Simulation summary

Compound & Space group & Case & Functional & Remark & Result \\
\hline
monoclinic Se1 Sn3 Te2(010) surface & C2/m, No. 12 & 19.7 Å film & GGA-PBEsol & - & work function 4.29 eV \\
quartz-type beryllium fluoride & P3$_1$21, No. 152 & Al on the Be site, 1 in 9 & GGA-PBE & - & lattice constant a 4.978 Å; lattice constant c 5.200 Å; mean distance from the doped site to its 4 nearest neighbours 1.838 Å; change in volume per atom 6.322 % \\
orthorhombic Mn1 Mo1(100) surface & Cmmm, No. 65 & 9.3 Å film & GGA-PBE & - & density of states within about 0.2 eV of the Fermi level 0.991 states/eV per atom; spin polarisation near the Fermi level -2.56 %; largest spin moment on one atom 3.568 μB \\
tetragonal Al3 Co1 Ti2 & P4mm, No. 99 & - & GGA-PBEsol & - & lattice constant a 2.896 Å; lattice constant c 10.34 Å; density 4.512 g/cm³; mean distance to the nearest neighbour 2.603 Å; shortest distance between two atoms 2.406 Å \\
rhombohedral Ag1 Na1 O6 Ti1 W1 & R3, No. 146 & - & MS2 & - & energy of mixing from Na2TiWO6 and Ag2TiWO6 in the R3 structure 0.218 meV/atom \\
Pb2ZrTiO6 & Amm2 & (010) surface, 16.0 Å film & SevenNet-l3i5 (machine-learned potential) & - & surface energy 0.60 J/m2 \\
tetragonal ordered AlAs$_{0.5}$P$_{0.5}$ & P$\bar{4}$m2, No. 115 & Sn on the P site, 1 in 8 & GGA-PBE & doubtful: it includes the strain energy of another functional's geometry & substitution energy 2.75 eV \\
α-BFO & - & neutral vacant Bi site, 30-atom cell, from the pure elements & GGA-PBEsol & - & formation energy 3.42 eV \\